| formula | space group | case | theory | remark | substitution energy [eV] |
|---|---|---|---|---|---|
| Li4La2TlIn | R-3m | silicon dopant on a thallium site (Si_Tl), 1 out of 4 | GGA-PBEsol | - | -0.06 |
| Na3BiO4 | P2/c | silver dopant on a sodium site (Ag_Na) (site 3 of 3), 1 out of 12 | r²SCAN | - | 2.99 |
| α-Si3N4 | - | gallium dopant on a silicon site (Ga_Si) (site 1 of 2), 1 out of 12 | GGA-PBEsol | - | 3.84 |
| Ti8C5 | R-3m | phosphorus dopant on a carbon site (P_C) (site 2 of 3), 1 out of 10 | GGA-PBEsol | - | 0.19 |
| Y4As2S3 | P-6m2 | Sr substituting for Y (10-fold site), 1 in 12 | PET-OMAD-S (machine-learned potential) | - | 0.85 |
| ordered Ge1.5Si1.5N4 | P-6 | antimony dopant on a germanium site (Sb_Ge), 1 out of 6 | SevenNet-0 (machine-learned potential) | - | 2.52 |
| InGaSb2 | P1 | Se substituting for Sb (next to 2 Ga and 2 In), 1 in 18 | GGA-PBEsol | doubtful | -0.45 |
| Hf2TiN3 | C2/m | O substituting for N (site 2 of 2), 1 in 15 | GGA-PBEsol | - | -1.09 |
| AuAg3 | P63/mmc | Pd substituting for Au, 1 in 6 | GGA-PBEsol | doubtful | 0.05 |
| BaAl4 | I4/mmm | potassium dopant on a barium site (K_Ba), 1 out of 5 | GGA-PBE | doubtful: it includes the strain energy of another functional's geometry | 1.45 |
| Ge2SiN4 | Cc | gallium dopant on a germanium site (Ga_Ge) (site 1 of 2), 1 out of 8 | PBE+D3(BJ) | doubtful: it includes the strain energy of another functional's geometry | 0.52 |
| HfTi2TaSi8 | Pm | magnesium dopant on a titanium site (Mg_Ti) (site 2 of 2), 1 out of 4 | PET-MAD-S 1.6 (machine-learned potential) | - | 2.77 |
| Ga4P3As | Amm2 | Ge substituting for Ga (next to 2 As and 2 P), 1 in 16 | r²SCAN | - | 1.89 |
| baddeleyite-type TaNO | - | chlorine dopant on an oxygen site (Cl_O), 1 out of 8 | r²SCAN | - | 5.53 |
| beta-Ge3N4 | - | aluminum dopant on a germanium site (Al_Ge), 1 out of 12 | GGA-PBE | - | -1.35 |
| A15 Nb3Pt | Pm-3n | gold dopant on a platinum site (Au_Pt), 1 out of 8 | GGA-PBE | doubtful: it includes the strain energy of another functional's geometry | 1.17 |
| Bi4Sb2Te9 | P-1 | tin dopant on an antimony site (Sn_Sb), 1 out of 4 | vdW-DF-cx | doubtful: it includes the strain energy of another functional's geometry | -0.24 |
| In2Ga2SSe3 | P3m1 | Si substituting for Ga (next to 1 In and 3 Se), under +1% of biaxial strain in the (0001) plane (on the ordered crystal's own axes), 1 in 8 | PBE+D3(BJ) | doubtful | 1.55 |
| Ga5AlAs4Sb2 | P1 | germanium dopant on a gallium site (Ge_Ga) (site 3 of 5), 1 out of 10 | GGA-PBEsol | doubtful | 0.83 |
| wurtzite GaAs | P6_3mc | aluminum dopant on a gallium site (Al_Ga), 1 out of 24 | GGA-PBEsol | - | -0.24 |
| NbP | I41md | Ti substituting for Nb, 1 in 18 | GGA-PBEsol | - | -0.08 |
| InGaMgO4 | R3m | Cd substituting for In, 1 in 4 | r2SCAN+rVV10 | doubtful: it includes the strain energy of another functional's geometry | 3.26 |
| In4NPAs2 | P1 | sulfur dopant on a nitrogen site (S_N), 1 out of 4 | DFT-LDA | doubtful: it includes the strain energy of another functional's geometry | -1.59 |
| ordered InAs0.25P0.75 | P-43m | germanium dopant on a phosphorus site (Ge_P), 1 out of 12 | GGA-PBE | doubtful | 1.30 |